compound; system; functional; remark; electron-impact total ionization cross section (TICS) at 20 eV [Å²]; electron-impact total ionization cross section (TICS) at 30 eV [Å²]; electron-impact total ionization cross section (TICS) at 50 eV [Å²]; electron-impact total ionization cross section (TICS) at 70 eV [Å²]; electron-impact total ionization cross section (TICS) at 100 eV [Å²]; electron-impact total ionization cross section (TICS) at 200 eV [Å²]
gaseous PbF4; name: lead tetrafluoride; binary-encounter-Bethe (BEB) theory on G0W0 levels//ωB97X-D3(BJ); "not checked against measurements; too low, as an outer core shell is left out"; 1.14; 3.58; 6.18; 7.28; 7.76; 7.07